{"formula": "gaseous GeEt2", "case": "name: diethylgermanium", "xc": "binary-encounter-Bethe (BEB) theory on G0W0 levels//ωB97X-D3(BJ)", "remark": "this method missed its lab check", "peak electron-impact TICS [Å²]": 16.7}
{"formula": "gaseous Ru(EtCp)Et", "case": "name: ethyl(ethylcyclopentadienyl)ruthenium", "xc": "binary-encounter-Bethe (BEB) theory on G0W0 levels//ωB97X-D3(BJ)", "remark": "not checked against measurements", "peak electron-impact TICS [Å²]": 33.0, "E(σ_max) for electron-impact ionization [eV]": 70}
{"formula": "gaseous BF(NH2)2", "case": "name: diaminofluoroborane", "xc": "binary-encounter-Bethe (BEB) theory on Hartree-Fock orbitals with an ωB97M-V threshold", "remark": "this method missed its lab check", "peak electron-impact TICS [Å²]": 7.35}
{"formula": "gaseous SOF2", "case": "name: thionyl fluoride", "xc": "binary-encounter-Bethe (BEB) theory on Hartree-Fock orbitals with an ωB97M-V threshold", "remark": "this method missed its lab check", "peak electron-impact TICS [Å²]": 5.48}
{"formula": "gaseous SiHEt", "case": "name: ethylhydridosilicon", "xc": "binary-encounter-Bethe (BEB) theory on Hartree-Fock orbitals with an ωB97M-V threshold", "remark": "this method missed its lab check", "peak electron-impact TICS [Å²]": 9.75}
{"formula": "gaseous YCl3(PMe3)", "case": "name: trichloro(trimethylphosphine)yttrium", "xc": "binary-encounter-Bethe (BEB) theory on Hartree-Fock orbitals with an ωB97M-V threshold", "remark": "not checked against measurements", "peak electron-impact TICS [Å²]": 24.7, "E(σ_max) for electron-impact ionization [eV]": 71}
{"formula": "gaseous BH3(PMe3)", "case": "name: trihydrido(trimethylphosphine)boron", "xc": "binary-encounter-Bethe (BEB) theory on G0W0 levels//ωB97X-D3(BJ)", "remark": "this method missed its lab check", "peak electron-impact TICS [Å²]": 16.6}
{"formula": "gaseous InMe3(PMe3)", "case": "name: trimethyl(trimethylphosphine)indium", "xc": "binary-encounter-Bethe (BEB) theory on Hartree-Fock orbitals with an ωB97M-V threshold", "remark": "this method missed its lab check", "peak electron-impact TICS [Å²]": 25.9}
{"formula": "gaseous SiH(OMe)3", "case": "name: trimethoxysilane", "xc": "binary-encounter-Bethe (BEB) theory on G0W0 levels//ωB97X-D3(BJ)", "remark": "this method missed its lab check", "peak electron-impact TICS [Å²]": 17.2}
{"formula": "gaseous OsOF3", "case": "name: trifluorooxoosmium", "xc": "binary-encounter-Bethe (BEB) theory on G0W0 levels//ωB97X-D3(BJ)", "remark": "not checked against measurements", "peak electron-impact TICS [Å²]": 9.57, "E(σ_max) for electron-impact ionization [eV]": 106}
{"formula": "gaseous Ca(O2CH)", "case": "name: (formato)calcium", "xc": "binary-encounter-Bethe (BEB) theory on G0W0 levels//ωB97X-D3(BJ)", "remark": "this method missed its lab check", "peak electron-impact TICS [Å²]": 9.06}
{"formula": "gaseous Zn(SiCl3)Cl", "case": "name: chloro(trichlorosilyl)zinc", "xc": "binary-encounter-Bethe (BEB) theory on Hartree-Fock orbitals with an ωB97M-V threshold", "remark": "this method missed its lab check", "peak electron-impact TICS [Å²]": 16.9}
{"formula": "gaseous GaCl2(NEt2)", "case": "name: dichloro(diethylamido)gallium", "xc": "binary-encounter-Bethe (BEB) theory on G0W0 levels//ωB97X-D3(BJ)", "remark": "this method missed its lab check", "peak electron-impact TICS [Å²]": 23.1}
{"formula": "gaseous SiCl4(NHMe2)", "case": "name: tetrachloro(dimethylamine)silicon", "xc": "binary-encounter-Bethe (BEB) theory on G0W0 levels//ωB97X-D3(BJ)", "remark": "this method missed its lab check", "peak electron-impact TICS [Å²]": 25.2}
{"formula": "gaseous CdMe2", "case": "name: dimethylcadmium", "xc": "binary-encounter-Bethe (BEB) theory on Hartree-Fock orbitals with an ωB97M-V threshold", "remark": "this method missed its lab check; its ionization threshold is unsure", "peak electron-impact TICS [Å²]": 10.5}
{"formula": "gaseous SnPhCl3", "case": "name: trichloro(phenyl)tin", "xc": "binary-encounter-Bethe (BEB) theory on G0W0 levels//ωB97X-D3(BJ)", "remark": "this method missed its lab check", "peak electron-impact TICS [Å²]": 27.0}